First-principles data

Compound, Space group, System, Functional, Remark, Result
amorphous In-Zn oxide (In:Zn = 1:1), -, "O atom (bonded to 3 In and 1 Zn; 3.96 Å from the defect) at interstitial H (charge +1; as a hydroxyl; nearest metals In at 2.6 Å, In at 2.7 Å, In at 2.7 Å, In at 2.8 Å and In at 2.9 Å)", r²SCAN, such values missed their lab check; a learned potential made the glass, NQCC C_Q for ¹⁷O -2.47 MHz; electric field gradient asymmetry parameter 0.86
CCHCHCCHC* → CCHCHC* + CHC* on Al/Ru-terminated RuAl(110), -, -, rev-vdW-DF2, this method missed its lab check, "forward barrier Ea,fwd, referenced to the adsorbed reactant 1.15 eV"
gas-phase reaction MoO2Br2 + Si(OSiH3)3 → MoOBr2 + Si(O)(OSiH3)3, -, "second reactant: a molecular model of an E′ centre, which is a threefold Si with an unpaired electron; surface modeled: silica", ωB97X-D3(BJ), "the pair has a much lower bound form, so the molecule may stay on the site instead", ΔS of reaction at 1 bar and 298 K 29.9 J/(mol K)
MoSi₂, I4/mmm, "cleavage through a sheet of V on Mo sites in the (001) plane, C11b structure, V sheet of 2.44 nm⁻² or 1 per 4 primitive surface cells, uncharged cell, fracture plane between atomic layers spaced 1.33 Å, Si outermost on each face, relaxed cleaved surface carrying the V", r²SCAN, -, QTAIM atomic charge q(V) 0.85 e; minimum V-Si distance 2.532 Å; height of vanadium relative to the outermost substrate atom -1.14 Å; V magnetic moment 0.88 Bohr magnetons
chlorine-doped 2H-WSe₂ (P63/mmc) at a doping concentration of 2.0×10²¹ cm⁻³ (6.25% of Se sites), -, "bulk layered host at its undoped r2SCAN+rVV10 lattice constants, regularly spaced neutral dopants, without spin-orbit effects", LAK on r2SCAN+rVV10 geometries, not checked against measurements, number of conduction electrons per impurity atom 1
HfN, Fm3̄m, "free-standing 0.64 nm thick (110) film, conduction along [11̄0] at 300 K, 4 atomic planes thick", RPBE on rescaled r2SCAN geometries, not checked against measurements; functionals differ widely on its moments; another spin state competes, ballistic-limit G/W 6.25 G₀/nm; conductance per unit cross-section in the ballistic limit 0.752 ×10¹⁵ S/m²; bulk-normalized ballistic conductance per area 0.665; conductivity relative to bulk at the same constant relaxation time 0.389; relative contribution of the majority spin channel to the total ballistic conductance 62 %
O_i point defect near the interface of a-HfO₂ on a-In₂O₃, -, "on the a-In₂O₃ side, 6.9 Å from interface 1, bonds: 2 O at charge +2, 4 In at charge -2", HSE, one site in one model; its depth differs with its charge; this method missed its lab check, "Hubbard U of the defect level, U_eff, with q = +1 as the middle charge state -0.17 eV; Hubbard U of the defect level, U_eff, with q = 0 as the middle charge state 1.30 eV; Hubbard U of the defect level, U_eff, with q = -1 as the middle charge state -1.41 eV"
monoclinic HfO₂, -, "Lu at the Hf position adjacent to Ti at the Hf position, ground-state structure at each charge state q", DD-r2SCAN, not checked against measurements, "ε(+/0) − Ev 0.81 eV; pressure coefficient of the (+1/0) transition level relative to the valence band maximum 1 meV/GPa; pressure dependence of the (+1/0) level depth below EC, d(EC − ET)/dP 6 meV/GPa"
clean C54-TiSi₂(001) slab, -, "Co atom (bonded to 5 C, and to Si of the surface; one of 2 alike) of intact adsorbed dicobalt hexacarbonyl tert-butylacetylene, surface concentration Γ = 0.64 nm⁻²", RPBE ΔSCF on r2SCAN+rVV10 geometries, "not checked against measurements; the thin slab distorts; the surface is metastable, as it has a lower form; partly dissociated, with a bond stretched by over 18%; less sure for a transition metal in a compound", "core-level Co 2p3/2 binding-energy shift (relative to Co bonded to 5 C and Co in gaseous CCTBA, after adding the adsorbate-free surface's work function) -3.80 eV"
the reaction Si3H8* → SiH3SiHSiH3* + H* on Si-terminated Mo3Si(110) precovered with 3.7 PF3 per nm², -, 1.35 nm² cell, harmonic transition-state theory on rev-vdW-DF2, "this method missed its lab check on clean surfaces' barriers; the layer rearranges into a higher form than its reference, and a lower one may exist; the barrier may be too high, as the path starts above the reactants' lowest state", "log₁₀ of the forward rate constant kf (s⁻¹) at 200 °C 4.6; log₁₀ of the forward rate constant kf (s⁻¹) at 300 °C 6.1; log₁₀ of the forward rate constant kf (s⁻¹) at 400 °C 7.2; log10(k_rev/s⁻¹) at 300 °C, per site at unit coverages 4.0"
theta-Al2O3, C2/m, "Ga on Al's site next to N on O's site, charge 0, spin 1/2, on the Al site with 4 O at a mean 1.77 Å and the O site with 3 Al at a mean 1.79 Å, about C1 symmetry, nucleus: O with 3 Al at 1.76 to 1.89 Å, 2.6 Å from the atom with the most spin", HSE, -, ¹⁷O A-tensor eigenvalue of smallest magnitude -12.5 MHz; ¹⁷O principal hyperfine coupling constant (middle by magnitude) -12.6 MHz; largest-magnitude principal value of the ¹⁷O hyperfine tensor -41.8 MHz; A_iso^core(¹⁷O) 7.70 MHz
c-Si, -, "Bi at a substitutional site adjacent to a monovacancy, ground-state structure at each charge state q", HSE, the spin is unsure, "ε(0/-1) − E_VBM at ΔV/V = -1.5% (hydrostatic) 0.717 eV; ε(0/-1) − E_VBM at ΔV/V = +1.5% (hydrostatic) 0.787 eV; (0/-1) transition level above the valence band maximum under +2% biaxial (001) in-plane strain, for the lowest-energy orientation 0.659 eV; CTL (0/-1) from the valence band edge at -1% strain, [110] uniaxial loading, most favourable orientation 0.668 eV; CTL (0/-1) from the valence band edge at +1% strain, [110] uniaxial loading, most favourable orientation 0.743 eV"
unmodified rhodium (111), -, "ordered monolayer of the phosphonic acid C6H7O3P (R-PO(OH)2 → RPO3* + H2, R = phenyl), packing density 3.22 molecules/nm², 1 per supercell", rev-vdW-DF2, this kind of calculation missed its lab check; such tilts were far too large, θ_tilt of the chains (vs surface normal) 2 °
O₄SiZr, I4₁/amd, Mo at the Si position, r²SCAN, -, QTAIM charge of the Mo atom with the defect in the +2 charge state 2.77 e; QTAIM charge of the Mo atom with the defect in the +1 charge state 2.48 e; QTAIM charge of the Mo atom with the defect in the 0 charge state 2.19 e; QTAIM charge of the Mo atom with the defect in the -1 charge state 1.84 e; QTAIM charge of the Mo atom with the defect in the -3 charge state 1.32 e; QTAIM charge of the Mo atom with the defect in the -4 charge state 1.07 e
amorphous Ga-Zn oxide (Ga:Zn = 2:1), -, "Ga atom (bonded to 5 O; 3.58 Å from the defect) at interstitial H (charge -1; as H on metal; nearest metals Ga at 1.5 Å, Ga at 3.3 Å, Zn at 3.3 Å, Ga at 3.3 Å and Ga at 3.4 Å)", r²SCAN, such values missed their lab check; a learned potential made the glass; usually not the lowest form at this charge; includes a lasting rearrangement of the glass, ⁷¹Ga QCC (C_Q) 14.1 MHz; electric field gradient asymmetry parameter 0.87
amorphous In-Ga oxide (In:Ga = 3:1), -, "O atom (bonded to 4 In; 3.59 Å from the defect) at an O vacancy holding two H (charge +2; as one H on metal and a hydroxyl; the missing O was bonded to 3 In and 1 Ga; nearest metals Ga at 2.0 Å, In at 2.1 Å, In at 2.2 Å, In at 2.4 Å and In at 3.6 Å)", r²SCAN, "not checked against measurements; a learned potential made the glass; without the cell's charged background, about 0.2 eV higher per unit of positive charge; with the core hole its sign may differ", "initial-state O 1s core-level binding energy shift relative to the O average in the defect-free film -0.07 eV; O 1s binding energy shift in the initial-state approximation, relative to the same atom without the defect 0.12 eV"
one gallium atom on an unsupported 1H-MoTe₂ monolayer with a pair of tellurium vacancies stacked directly above one another in the two faces, -, at its adsorption site, r2SCAN+rVV10, -, "electrons lost by Ga according to Bader charge analysis 0.24 e; Hirshfeld spin population of Ga, N↑ − N↓ 0.03 Bohr magnetons; total magnetization 1 Bohr magnetons; minimum Ga–Mo distance 2.96 Å"
InGaZnO₄ in a low-density amorphous state at 5.53 g/cm³, -, "Ga atom (neighbours O at 1.81, 1.82, 1.85 and 1.86 Å; nearest metal Ga at 3.08 Å; 3.98 Å from the defect) at an O vacancy holding one H (charge 0; as H on metal; the missing O was bonded to 1 Ga and 2 Zn; nearest metals Zn at 1.6 Å, Zn at 1.8 Å, Ga at 2.2 Å, Zn at 3.3 Å and Ga at 3.3 Å)", HSE06 on r2SCAN geometries, not checked against measurements; a learned potential made the glass; this method's Ga and In couplings were 30 to 70% too small in two measured radicals; the isotropic part lacks core polarization; this form is never the stable one in HSE06, isotropic component of the ⁶⁹Ga hyperfine coupling tensor 80.2 MHz; ⁶⁹Ga hyperfine tensor principal component with the smallest absolute value 76.7 MHz; intermediate-magnitude ⁶⁹Ga A-tensor principal component 76.9 MHz; principal value of A(⁶⁹Ga) with the largest magnitude 87.0 MHz
"TS2 (aqueous Si–Ge cleavage by NH₂O⁻, SiH(OH)₂-GeH₃ cluster model of SiGe)", -, "3 further explicit waters, etchant at 1 mol/L, associative path; at this point: Si-Ge breaks", ωB97M-V/SMD//B3LYP-D4, -, Si-Ge Wiberg bond order (bond to the leaving group) 0.49; intrinsic atomic orbital (IAO) charge on the Si center 1.47 e; intrinsic atomic orbital (IAO) charge of the departing germanium -0.21 e
Hf(NEtMe)4 adsorbed on bare In0.5Ga0.5As(110), -, "undissociated, 0.51 molecules/nm²", RPBE-D3//r2SCAN+rVV10, the same calculation in r2SCAN+rVV10 missed its lab check; the alloy is an ordered stand-in, adsorption energy (negative if bound) -1.18 eV
"F-doped ML MoS₂, 2.9 nm⁻² of F on S sites", -, "recoil ejection of MoF from the surface, Mo at z_top − 1.53 Å (z_top = highest atom), MoF kicked as one unit along the outward normal with its shared ligands, bonded to the surface via 5 Mo-S and 1 F-Mo, A = 1.40 nm², T = 0 K, 14.24 eV recoil, single trajectory", r2SCAN molecular dynamics, -, largest force drawing MoF back toward the surface 10.82 eV/Å; upward displacement of the MoF at maximum restoring force 0.68 Å; emission angle θ with respect to the surface normal as the MoF comes clear 39 °; in-plane translational energy of MoF on leaving the surface 0.37 eV; kinetic part of the MoF rovibrational energy at escape 0.19 eV; total kinetic energy of the slab atoms at the moment the MoF comes clear 2.23 eV
amorphous In2O3, -, "reaction In-O + H2S → In-SH + H-O of one molecule with one In-O bond, at one 2.14 Å bond picked as typical, with the attacked In bonded to 6 O, and the leaving O to 3 In at angles of 100° and 118° to the bond", r2SCAN+rVV10, a learned potential made the glass; other bonds change too; the molecule falls apart with no barrier; the attacked bond doesn't fully break, ZPE(products) − ZPE(free reactant molecule) − ZPE(empty glass) 0.21 eV
(0001)-oriented wurtzite Al₀.₆₇Sc₀.₃₃N between shorted (111)-oriented platinum electrodes, -, "8 cation planes thick, ordered alloy with zigzag chains of the rarer cation, fcc Pt strained to fit the film, abrupt single-domain model, with Ga in place of all the outermost cations at its top interface, at the top electrode", RPBE on r2SCAN+rVV10 geometries, the same calculation in r2SCAN+rVV10 missed its lab check; includes any change in the interface's bonding, electron barrier with polarization pointing away from the electrode minus that with it pointing toward the electrode -0.60 eV
the reaction Al(EtCp)Cl2* → Al(EtCp)Cl* + Cl* on Al-terminated NiAl(100), -, -, RPBE//rev-vdW-DF2, "this method puts whole depositions too far uphill; an adsorbate's ring lies on the surface, and has nearly left its metal", ΔE_rxn (species adsorbed separately) 0.09 eV
the aqueous cleavage of the Ge-H bond of GeH2(GeH3)-H (a cluster model of germanium) by water (helped by NH3), -, "3 further explicit waters, etchant at 1 mol/L, direct path with no adduct", r2SCAN-D4/SMD//B3LYP-D4, this method missed its lab check; ωB97M-V's barriers for Ge and SiGe are far above those from measured etch rates, maximum Gibbs energy rise from the reactants or any minimum to a later transition state at 25 °C 131.1 kJ mol⁻¹; log10 of the pseudo-first-order Eyring rate constant per bond in s⁻¹ at 25 °C and 1 mol/L etchant -10.2
[Au(C₂H₈N₂)(OH)] in aqueous solution, -, "linear, singlet, ligand bound by 1 amine N; ligand, in any protonation state: ethylenediamine", B3LYP-D4/C-PCM with no outer waters, -, highest harmonic frequency 3786 cm^-1
As-vacancy defect near the interface between HfO₂ and GaAs(110), -, "GaAs side of interface 1 (upper (110) face, against HfO₂), 7.1 Å deep, coordinated by 4 Ga", HISS, one site in one model; the same calculation in HSE06 missed its lab check, "Hubbard U of the defect level, U_eff, with q = +2 as the middle charge state -0.30 eV; Hubbard U of the defect level, U_eff, with q = +1 as the middle charge state 1.03 eV; Hubbard U of the defect level, U_eff, with q = 0 as the middle charge state -0.10 eV"
amorphous In-Ga oxide (In:Ga = 1:2), -, "O atom (of a hydroxyl; neighbours In at 2.16 Å (which has 6 O), In at 2.20 Å (5 O), Ga at 2.26 Å (6 O); H at 0.989 Å; 0.99 Å from the defect) at interstitial H (charge +1; as a hydroxyl; nearest metals Ga at 2.3 Å, In at 2.5 Å, In at 2.5 Å, Ga at 2.7 Å and Ga at 2.9 Å), 1 eV broadening, energy scale calibrated to ZnO's measured peak", r2SCAN with a full core hole, not checked against measurements; a learned potential made the glass, "σ_peak (O K-edge absorption, 1st of 2 peaks) 1.33 Mb; O K-edge XANES peak height (absolute cross section, 2nd of 2 peaks) 1.12 Mb"
"AlN(10-10), with one NH2 on each top Al and one H on each top N", -, "C atom (in CH6AlN2; bonded to 3 H and Al) of the adsorbed product of the step N-AlMe2* + N2H4 → N-AlMe(NHNH2)* + CH4 (earlier: AlMe3 monomer binds at N-H and loses Me as CH4), coverage 1.08 per nm²", HSE06 ΔSCF on r2SCAN+rVV10 geometries, "its lab check passed, but had no case like this; the product may have lower forms", "C 1s binding energy (referenced to the vacuum level of the adsorbate-free surface, calibrated to one measured line) 287.87 eV"
vanadium on Ti's site in free-standing monolayer TiS3, -, -, r2SCAN+rVV10, not checked against measurements, formation energy when neutral (from bcc V and hcp Ti) 1.45 eV
gas-phase dissociation MoCl5(OSiMe3) → MoCl5 + OSiMe3, -, -, ωB97M-V//ωB97X-D3(BJ), not checked against measurements, ΔE_diss(0 K) 2.31 eV
"amorphous mixed oxide of indium, gallium and zinc in the atomic proportions 10:1:1", -, "In atom (bonded to 6 O; 3.30 Å from the defect) at interstitial H (charge -1; as H on metal; nearest metals Zn at 1.8 Å, In at 1.9 Å, In at 2.9 Å, In at 3.3 Å and In at 3.4 Å)", HSE06 on r2SCAN geometries, "such values missed their lab check, which had only other elements; a learned potential made the glass; the structure isn't a minimum in HSE06; usually not the lowest form at this charge", ¹¹⁵In quadrupolar coupling constant C_Q 235 MHz